PBEsol predicts that a substitutional Zn impurity at the Mg site in MgSn2 in No. 155 (1 of 8 replaced) (remark: doubtful) has a D(E) averaged from about 0.4 eV below to about 0.4 eV above E_F of 0.435 states/eV per atom.
HSE06 gives a neutral vacant Mg site in MgLaCuZn in No. 216 (32-atom supercell) a D(E) averaged from about 0.4 eV below to about 0.4 eV above E_F of 0.418 states/eV per atom.
PET-OMat-S (machine-learned potential) predicts that HfMn2P2 in No. 139 (remark: without LO-TO splitting) has a highest Γ-point phonon frequency of 452 cm^-1.
v2-sregTM predicts that a (101) film of Ta2Al (about 10 Å thick) has an electron work function of 4.26 eV.
r2SCAN+rVV10 gives a substitutional P impurity at the Se site in Cu2PdGeSe4 in No. 121 (1 of 16 replaced) a D(E) averaged from about 0.4 eV below to about 0.4 eV above E_F of 0.532 states/eV per atom.
LDA predicts that the (110) surface of YAlSi in I41md (5.7 Å film) has an E_surf of 1.34 J/m².
HSE06 predicts that CdBeZnHgTe4 in No. 82 has an electron band mass of 0.11 m0.
r2SCAN gives the (100) surface of Ag2GaAl6 in C2/m (12.7 Å film) a D(E) averaged from about 0.2 eV below to about 0.2 eV above E_F of 0.427 states/eV per atom.
TM gives a substitutional P impurity at the C site (site 3 of 3) in Hf4Ti4C5 in No. 160 (1 of 10 replaced) (remark: doubtful: it includes the strain energy of another functional's geometry) a substitution energy E_sub of -0.13 eV.
PBE0-1/3 gives a neutral S-on-Te antisite in Pb4S2SeTe in C2 (32-atom cell) a theoretical widest band gap in the vicinity of the Fermi level of 1.982 eV and a theoretical HOMO-LUMO gap of 1.982 eV.
LDA predicts that OsRuRh8 in No. 10 has a cell volume per atom of 13.3 Å3/atom.
HSE06+D3 gives an ultrathin sheet of ordered PtS1.5Se0.5 in No. 11 (2-layer stack) a theoretical band gap of 1.48 eV.
HSEsol+SOC predicts that the (100) surface of SrB2C2 in P4/mbm (10.8 Å film) has a valence band maximum below the vacuum level of 4.40 eV.
r2SCAN gives a substitutional Cl impurity at the N site (next to 3 Mo and 3 Ru) in Mo2CrRuN4 in No. 164 (1 of 16 replaced) a D(E) averaged from about 0.4 eV below to about 0.4 eV above E_F of 0.455 states/eV per atom, a spin polarisation in the vicinity of the Fermi level of -2.76 %, a total spin moment m_s of the cell of 5.986 Bohr magnetons and a highest spin moment of any atom of 2.393 Bohr magnetons.
HSE06 gives the (100) facet of Hf2ZrNbN4 in No. 119 (thickness t = 4.5 Å) a theoretical band gap of 0.00 eV.
r2SCAN+SOC gives Ga substituting for Sn (site 4 of 4) in SrMg2Sn4 in P-1 (1 in 16) a D(E) averaged from about 0.4 eV below to about 0.4 eV above E_F of 0.357 states/eV per atom.
PBEsol gives Ba2TiMnSe6 in No. 164 a D(E) averaged from about 0.4 eV below to about 0.4 eV above E_F of 0.418 states/eV per atom, a spin polarisation in the vicinity of the Fermi level of 6.04 %, a highest spin moment of any atom of 2.684 Bohr magnetons, a MCA energy (positive for easy-axis anisotropy) of 0.036 meV/atom, a MAE density (easy axis if positive) of 0.240 MJ/m³ and a local orbital moment on the most magnetic species of 0.042 Bohr magnetons.
PET-MAD-S 1.6 (machine-learned potential) predicts that the (110) surface of V3W3N4 in P4mm (4.1 Å film) has an E_surf of 1.71 J/m².
PBEsol predicts that a substitutional Ga impurity at the Cd site in cubic perovskite rubidium cadmium fluoride (1 of 7 replaced) has a substitution energy E_sub of -0.41 eV.
PBEsol gives inverse Heusler Mn2RuSn in F-43m (remark: doubtful) a D(E) averaged from about 0.4 eV below to about 0.4 eV above E_F of 0.732 states/eV per atom, a spin polarisation in the vicinity of the Fermi level of 56.56 % and a highest spin moment of any atom of 3.177 Bohr magnetons.
r2SCAN+D3(BJ)-ATM predicts that the (100) facet of Ca2Mg5Y in No. 139 (thickness t = 8.0 Å) has an electron work function of 3.41 eV.
r2SCAN gives a (110)-oriented film of GdAl (t ≈ 8 Å, outermost Al atoms replaced with Ga) an electron work function of 3.45 eV.
r2SCAN+rVV10 predicts that a neutral As-on-Sb antisite in In7As5Sb2 in I-4m2 (28-atom cell, from the pure elements) (remark: doubtful: it includes the strain energy of another functional's geometry) has a defect formation energy of -0.33 eV.
HISS+SOC predicts that the (010) facet of GaAl2Sb3 in No. 9 (thickness t = 19.5 Å) has a valence band maximum below the vacuum level of 5.16 eV.
LDA gives Ca2Ni in Cmcm (remark: doubtful: it includes the strain energy of another functional's geometry) a ΔH_f of -0.05 eV per atom.
PBEsol gives Li4SiGeS6 in No. 8 a VRH Poisson's ratio of 0.381, a longitudinal wave velocity of the polycrystalline aggregate of 4.865 km s⁻¹, an aggregate shear-wave velocity V_S of 2.136 km s⁻¹ and a θ_D from elastic constants of 266.3 K.
PBEsol gives a neutral vacant H site in Fr2PtH4 in No. 139 (28-atom supercell) a total spin moment m_s of the cell of 1 Bohr magnetons and a highest spin moment of any atom of 0.108 Bohr magnetons.
HISS gives the (010) facet of InGa3N3As in No. 8 (thickness t = 8.7 Å) a theoretical band gap of 1.57 eV.
r2SCAN gives the (001) facet of Y3Ge2Si2 in No. 12 (thickness t = 13.4 Å) a theoretical band gap of 0.00 eV.
vdW-DF2 gives the (11-20) surface of PdNi3 in R-3m (5.1 Å film) (remark: doubtful: it includes the strain energy of another functional's geometry) an E_surf of 1.29 J/m².
When undoped Bi2MoO6 (Pca21) is measured, the band gap is 2.8 eV. HSE06 predicts that a substitutional Nb impurity at the Mo site in Bi2MoO6 in No. 136 (1 of 4 replaced) has a theoretical widest band gap in the vicinity of the Fermi level of 1.427 eV and a theoretical HOMO-LUMO gap of 0.000 eV.
PBEsol predicts that CaZrAs2O8 in No. 12 has an electron band mass of 0.80 m0.